First-principles data

zinc blende Si0.5Ge0.5, Ru_Si, an ordered alloy, charge 0, atom: Ge with 1 Ru at 2.37 Å and 3 Si at 2.41 Å, 2.4 Å from the defect by r2SCAN ΔSCF (remark: such values missed their lab check; metastable, as the same atoms form a lower defect; one k-point can split like atoms by about 0.3 eV) => Ge 2p binding energy shift with respect to the pristine bulk -0.30 eV, initial-state contribution to the Ge 2p core-level shift relative to the perfect crystal -0.23 eV, final-state relaxation contribution to the Ge 2p BE shift from the perfect-lattice value -0.07 eV
amorphous In-Ga oxide (In:Ga = 1:5), O atom (bonded to 1 In and 2 Ga; 3.03 Å from the defect) at interstitial H (charge +1; as a hydroxyl; nearest metals Ga at 2.5 Å, Ga at 2.6 Å, In at 2.8 Å, Ga at 2.8 Å and In at 2.9 Å) by LAK on r2SCAN geometries (remark: such values missed their lab check; a learned potential made the glass) => ¹⁷O quadrupole coupling constant (C_Q) 5.02 MHz
LaF3(0001), ligand transfer F* + TaCl5 → Cl* + TaFCl4, which hands Cl to a top La atom (originally bonded to 9 F), 1.33 nm² cell by ωB97M-V//r2SCAN+rVV10 (remark: not checked against measurements; other bonds change too) => pre-reaction adsorption energy, negative for a bound state -2.02 eV, reaction energy from the separated reactants to the separated products -0.54 eV, reaction energy to the adsorbed products, referenced to the separated reactants, excluding desorption -2.60 eV, E_des(product) 2.06 eV
amorphous Ga2O3, reaction Ga-O + HCl → Ga-Cl + H-O of one molecule with one Ga-O bond, at one 1.84 Å bond picked as typical, with the attacked Ga bonded to 4 O, and the leaving O to 3 Ga at angles of 114° and 114° to the bond, before the molecule comes by r2SCAN+rVV10 (remark: a learned potential made the glass) => net Bader charge of the gallium atom under attack 1.93 e, AIM charge on the departing oxygen atom -1.30 e
Ru [P63/mmc, hexagonal], Hf randomly substituted for Ru, 12.0 for every 100 atomic sites of the perfect crystal by DFT-PBEsol => crystal density 13.1 g/cm^3, (V − V_perfect)/V_perfect at equal number of lattice sites (uncertainty ≥ 0.5 pp) 5.8 %
Hf [P63/mmc, hexagonal], K_Hf by DFT-r2SCAN => μ(K) 0 Bohr magnetons, relaxation volume 8.8 Å^3, d_min(K-Hf) 3.21 angstrom
periclase (MgO), Zr_Mg, charge 0, spin 1, about D4h symmetry, nucleus: Mg with 6 O at 2.10 to 2.13 Å, 3.0 Å from the atom with the most spin, mean of 8 alike by DFT-HSE06 (remark: the isotropic part lacks core polarization) => ²⁵Mg isotropic hyperfine coupling constant 0.54 MHz, b(²⁵Mg) = (A∥ − a)/2 -0.20 MHz
gaseous ScEtCl2, name: dichloro(ethyl)scandium by G0W0@ωB97X-D3(BJ)//ωB97X-D3(BJ) (remark: not checked against measurements) => IE of occupied level 13, numbered from the top with degenerate levels merged 39.5 eV